InGa2Al3N6 (Cm), under 8 GPa pressure by HSE06@PBE → calculated band gap Eg 3.40 eV